Simulation summary

Compound & Symmetry & Case & Functional & Calculated smallest direct gap [eV] \\
\hline
ordered In0.25Al0.75P0.5As0.5 & Cm, #8 & (010) slab, 6.0 Å film & N12-SX & 1.014 \\
ordered In0.8Ga0.2P0.6As0.4 & Imm2, #44 & (100) slab, 6.2 Å film & hybrid DFT (HSE06) & 1.360 \\